Simulation summary

| compound | symmetry | method | shear modulus (VRH average) [GPa] | E_VRH [GPa] | νH | longitudinal sound speed in the polycrystalline material [km/s] | vt (polycrystal) [km/s] | θD from elastic constants [K] |
|---|---|---|---|---|---|---|---|---|
| triclinic lithium bismuth vanadium oxide LiBiV4O12 | #2 | CHGNet 0.3.0+D3(BJ) (machine-learned potential) | 26.88 | 70.84 | 0.318 | 4.597 | 2.377 | 347.4 |